DFT results

GAM gives the (100) surface plane of tetragonal ScTiTaO$_6$ (space group P4$_2$nm) (9.4 Å thick layer) (remark: doubtful: it includes the strain energy of another functional's geometry) a surface energy of 0.7 J/m².